With optB88-vdW, we obtain for Ti3Te2 (space group I4/mmm) (remark: doubtful: it includes the strain energy of another functional's geometry) an enthalpy of formation of -0.54 eV atom⁻¹.
With PBEsol, we obtain for In2GaBP4 (space group Pmm2) an enthalpy of formation of -0.10 eV atom⁻¹.
Calculations on MgNiP (space group P4/nmm) with r2SCAN yield an enthalpy of formation of -0.65 eV atom⁻¹.
With r2SCAN, we obtain for GaAl3N3P (space group Amm2) an enthalpy of formation of -0.97 eV atom⁻¹.
With PET-MAD-S 1.6 (machine-learned potential), we obtain for YInF4 (space group C2/c) an enthalpy of formation of -3.54 eV atom⁻¹.
With PBEsol, we obtain for Sn2HfSiO6 (space group R3) (remark: doubtful: it includes the strain energy of another functional's geometry) an enthalpy of formation of -2.38 eV atom⁻¹.
With PBEsol, we obtain for ZrTa2Ti3 (space group P4/mmm) an enthalpy of formation of 0.08 eV atom⁻¹.
With HSE06, we obtain for In4N3P (space group Cm) an enthalpy of formation of 0.13 eV atom⁻¹.